DFT results

We ran PBEsol on the barium hafnium tin sulfide Ba2HfSnS6 (space group Pmn2_1) and found that its E_f is -1.49 eV atom⁻¹.
When the cesium yttrium cadmium selenide CsYCdSe3 (space group Cmcm) is calculated with HSE06 (remark: doubtful: it includes the strain energy of another functional's geometry), the E_f is -1.56 eV atom⁻¹.
When Sc3As2S (space group P6_3/mmc) is calculated with r²SCAN, the E_f is -1.78 eV atom⁻¹.
When Pb6Se5Te (space group P-3m1) is calculated with vdW-DF-cx (remark: doubtful: it includes the strain energy of another functional's geometry), the E_f is -0.59 eV atom⁻¹.